Computed values

RbBC8 in P-62m, hexagonal was studied in r2SCAN+rVV10, where its net spin moment equals 0.00 μ_B/atom. Mo2ZrO6 in P21/c, monoclinic was studied in r2SCAN meta-GGA, where its cell volume per atom equals 11.6 Å³ per atom. Within r2SCAN meta-GGA, orthorhombic chromium monoboride is found to have a G-modulus of 239 GPa and a tensile modulus of 560 GPa. Within r2SCAN+rVV10, AlYAs2 in Amm2, orthorhombic is found to have a ρ_calc of 4.64 g/cm3, an energy relative to the most stable decomposition products of 47 meV per atom, a crystal binding energy relative to isolated atoms of 4.73 eV atom⁻¹ and a total DOS at the Fermi energy of 0.07 per eV per atom.